Calculated properties

An F atom (bonded to 2 Ta of the surface) of reacted NF3 (split into N (on Ta) and 3 × F (on Ta)) on bare Ta(110) (coverage 0.81 per nm²) was studied in PBEsol ΔSCF on r2SCAN+rVV10 geometries (remark: its lab check passed, but had no case like this; other products may be lower), where its core-level F 1s binding energy (from the Fermi level, calibrated to one measured line) equals 684.82 eV.

Within rev-vdW-DF2 on r2SCAN+rVV10 geometries, the reaction Si-Si + HCl → Si-Cl + H-Si of one molecule with one Si-Si bond in hydrogenated amorphous silicon, with 10% H (modelled as H12Si108) (at one 2.37 Å bond picked as typical, with the attacked Si bonded to 4 Si, and the leaving Si to 4 Si at angles of 90°, 96° and 116° to the bond) (remark: the same calculation in r2SCAN+rVV10 missed its lab check on reaction energies; a learned potential made the glass; some cells of the glass have a lower form; the molecule splits at another bond first) is found to have a reaction energy (from the free gas and the empty glass, negative if favourable) of 0.89 eV.